At the RPBE level, Fe3CoB4 [Pm, monoclinic] (remark: doubtful: it includes the strain energy of another functional's geometry) shows a ΔE_f of -0.33 eV/atom.

According to GGA-PBEsol, In4Te2SeS [Fmm2, orthorhombic] (+2% biaxial strain in the (010) plane, other dimensions held) has a ⟨d_NN⟩ of 2.837 Å, a minimum first-shell coordination distance d_min of Se of 2.643 Å and a longest Se bond length in the first coordination shell of 2.643 Å.